reaction Sc(Me-amd)Cp2* → Sc(cyclo[CCHCHCHCH])(Me-amd)(Cp)* + H* on Al/Sc-terminated Al3Sc(111) precovered with 6.9 CH3 per nm², 2.03 nm² cell, Me-amd: N,N'-dimethylacetamidinate
functional: optB88-vdW//rev-vdW-DF2
remark: the same calculation in rev-vdW-DF2 missed its lab check on clean surfaces' barriers
forward barrier Ea,fwd, referenced to the adsorbed reactant: 1.99 eV
TS energy vs. gas-phase reactant: 1.06 eV

O-substituted two-Si-backed N dangling bond in the interface region of Si2N2O on Si(001), depth in a-Si2N2O = 0.4 Å, relative to interface 1
functional: HISS
remark: one site in one model; shallow levels aren't counted
charge state stable for all Fermi levels in the Si band gap: 0.00 e

amorphous gallium-zinc oxide (1:5 Ga:Zn), metal with a share of the trapped electrons at an O vacancy (charge 0)
functional: HSE06 on r2SCAN geometries
remark: such values missed their lab check; a learned potential made the glass; some sites include a lasting rearrangement of the glass
mean absolute ⁶⁷Zn NQCC (C_Q) across 34 sites where that atom is Zn: 24.0 MHz
unsigned ⁶⁷Zn QCC (C_Q), min. over 34 Zn sites: 10.7 MHz
highest absolute value of C_Q(⁶⁷Zn) across 34 Zn-occupied sites: 60.8 MHz
1σ width of the distribution of zinc-67 quadrupolar coupling (C_Q) magnitudes over 34 Zn sites: 12.0 MHz
magnitude of the ⁶⁷Zn quadrupole coupling constant C_Q (e²qQ/h), mean of 6 sites bonded to 2 O: 41.9 MHz
magnitude of the ⁶⁷Zn quadrupole coupling constant C_Q (e²qQ/h), mean of 28 sites bonded to 3 O: 20.2 MHz

bare Ir(111) surface, ordered monolayer of the thiol C12H10S (R-SH → RS* + ½ H2, R = biphenyl-4-yl), 3.93 × 10¹⁴ molecules/cm², 2 per cell
functional: BEEF-vdW on rev-vdW-DF2 geometries
remark: this kind of calculation missed its lab check; such changes were mostly too negative
work function change upon coating: -1.82 eV

all-amorphous ZrO2-on-Al2O3 stack, O atom (bonded to 3 Zr at 1.96 to 2.27 Å; 1.7 Å from the defect's centre; 0.5 Å into the amorphous ZrO2 from the interface) at an O vacancy (charge +2; 0.9 Å into the amorphous Al2O3 from the interface) in a stack
functional: PBEsol ΔSCF on HSE06 geometries
remark: atoms' shifts narrowly missed their lab check; one small model of the interface; includes a wider rearrangement of the stack; atoms move off their sites
O 1s BE shift vs. the same atom without the defect: 0.84 eV
initial-state contribution to the O 1s core-level shift relative to the same atom without the defect: 0.69 eV
contribution of final-state screening to the oxygen 1s XPS shift compared with the same atom without the defect: 0.15 eV

α-cristobalite SiO2(101) with 4.9 single silanols per nm², Ru atom (in a molecule with no bond to the surface; bonded to 8 C) of intact adsorbed RuCpEt(CO)2, coverage 0.61 per nm²
functional: r2SCAN on r2SCAN+rVV10 geometries
net Bader charge of the ruthenium atom in the ground state: 0.72 e
Ru Bader charge (core-hole state, incl. hole charge): 0.38 e
ΔN_Bader of the adsorbate (core-hole state minus ground state, overestimates charge transfer): 0.06

cubic SrTiO3 (Pm-3m) with Ta/(Ta+Ti) = 12.5% (2.1×10²¹ cm⁻³), periodically doped with neutral impurities, r2SCAN cell parameters from before doping, excluding SOC
functional: HSE06 on r2SCAN geometries
remark: not checked against measurements; forms that distort the whole host were lower; unreliable, as the coarse k-mesh may polarize the carriers falsely
total magnetic moment per dopant: 0.19 μ_B
on-site magnetic moment of tantalum: 0.00 μ_B
moment carried by the atoms neighbouring tantalum: -0.01 μ_B

reactant complex of the gas-phase oxidative addition NbHCp2 + HCl → NbH2Cp2Cl, spin triplet
functional: PW6B95-D3(BJ)//ωB97X-D3(BJ)
remark: not checked against measurements
enthalpy at 298 K with respect to the infinitely separated reactants: -30.9 kJ mol⁻¹

wurtzite GaN in P63mc, B on Ga's site next to Cd on Ga's site, charge 0, spin 1/2, about C1 symmetry, nucleus: Ga with 4 N at 1.91 to 2.04 Å, 2.04 Å from the atom with the most spin
functional: r2SCAN on HSE06 geometries
e²qQ/h for ⁶⁹Ga: 21.2 MHz
Voronoi spin population of the atom: -0.006 electrons

freestanding (111)-oriented monoclinic Hf0.5Zr0.5O2 (P21/c) thin film with a thickness of 6 cation layers, Hf and Zr in alternate planes, bare, doped with 1 Ge for Hf per 49 Å² cell, dopants in the outermost cation layer
functional: r2SCAN+rVV10
remark: not checked against measurements; includes a lasting rearrangement of the host
Ge doping energy ΔE with uptake of GeO2 (rutile) and release of HfO2 (monoclinic): 0.220 eV per Ge
dopant-induced shift in the vacuum-level step ΔE_vac (dopant side minus far side): 0.39 eV

an O vacancy with added N near the interface of amorphous SiO2 on amorphous InGaZnO4, 2.2 Å into the amorphous InGaZnO4 from interface 2
functional: TASK
remark: one site in one model; shallow levels aren't counted; the passivant doesn't stay bonded at the defect; the defect moves or rebonds away from this site; includes a wider rearrangement of the stack; a more oxidized form may be more stable
lowest-formation-energy charge state with the Fermi level at the valence band edge of amorphous InGaZnO4: 5 e
defect charge state with the Fermi level at the conduction band edge of amorphous InGaZnO4: -1 e

GaAs, copper dopant on a gallium site (CuGa), total magnetic moment 1 μB for q = -1 and 0 μB for q = -2
functional: HISS
remark: such barriers missed their lab check, and real ones can be far lower
classical electron capture barrier at charge -1 from the configuration coordinate diagram: 1.90 eV
ΔEb for e⁻ capture (Marcus), initial charge state -1: 2.14 eV
Marcus-theory energy barrier to hole capture, initial charge -2: 0.48 eV

reaction Ru(dmbd)(CO)* → Ru(dmbd)* + CO* on Al/Ru-terminated RuAl(110), dmbd: 2,3-dimethylbutadiene
functional: harmonic transition-state theory on RPBE//rev-vdW-DF2
log10 k_fwd (s⁻¹) at 200 °C: 11.5
log10 k_fwd (s⁻¹) at 300 °C: 11.9
log10 k_fwd (s⁻¹) at 400 °C: 12.2
300 °C reverse rate constant per site at unit coverages, log10(k/s⁻¹): 6.8

amorphous gallium-zinc oxide (2:1 Ga:Zn), Zn atom (with a share of the trapped electrons; neighbours O at 1.92 and 2.06 Å; nearest metal Zn at 2.42 Å; 1.62 Å from the defect) at an O vacancy (charge 0; the missing O was bonded to 2 Ga and 2 Zn; nearest metals Zn at 1.6 Å, Zn at 1.6 Å, Ga at 1.9 Å, Ga at 2.5 Å and Ga at 3.5 Å)
functional: LAK on r2SCAN geometries
remark: such values missed their lab check; a learned potential made the glass
⁶⁷Zn quadrupolar coupling constant C_Q: 42.7 MHz
quadrupolar asymmetry parameter ηQ: 0.55

the reaction H2* → 2 H* on Rh(111) precovered with 4.0 CHC per nm², 1.01 nm² cell
functional: harmonic transition-state theory on r2SCAN+rVV10//rev-vdW-DF2
remark: the same calculation in rev-vdW-DF2 missed its lab check on clean surfaces' barriers; the surface itself rearranges; the slab's lower magnetic state isn't used
300 °C reverse rate constant per site at unit coverages, log10(k/s⁻¹): 5.9
common logarithm of the reaction probability per surface collision from the gas phase at 300 °C, layer blocking not included: 0.0

the reaction NHN* → N2* + H* on Pt(111)
functional: rev-vdW-DF2
remark: the saddle is mainly another motion than the bond's breaking
breaking N-H bond distance at the TS: 1.05 Å
modulus of the imaginary harmonic frequency of the transition structure on a rigid slab: 108 cm^-1
net Bader charge on the adsorbate in the activated complex: -0.07 e
zero-point energy contribution to the forward activation barrier: -0.06 eV